| compound | space group | theory | mean density of states in a window of roughly ±0.4 eV centred on E$_F$ [states/eV per atom] |
|---|---|---|---|
| PbGe$_{14}$Si | P3m1, trigonal | SCAN | 0.101 |